Simulation summary

formula, symmetry, system, functional, result
Mn2FeGe, P4/mmm, "titanium-on-manganese substitution, 1-in-16 replacement", PBEsol, DOS near EF (about ±0.4 eV) 0.812 states/eV per atom; spin polarisation in the vicinity of the Fermi level 15.76 %; net spin magnetisation per cell 43.78 μB; largest local magnetic moment (spin contribution) 2.106 μB
Mo2Ir3Rh3, P-6m2, "Fe substituting for Ir, 1 in 9", PBEsol, DOS near EF (about ±0.4 eV) 0.719 states/eV per atom; spin polarisation in the vicinity of the Fermi level 2.15 %; net spin magnetisation per cell 0.750 μB; largest local magnetic moment (spin contribution) 1.066 μB
Sc4BiSe3, I4/mmm, -, SCAN, DOS near EF (about ±0.4 eV) 0.583 states/eV per atom
Co7NiCu4, P3m1, "platinum-on-cobalt substitution (site 5 of 7), x_Pt = 14.3%", AM05, DOS near EF (about ±0.4 eV) 0.886 states/eV per atom; spin polarisation in the vicinity of the Fermi level -46.94 %; net spin magnetisation per cell 10.13 μB; largest local magnetic moment (spin contribution) 1.693 μB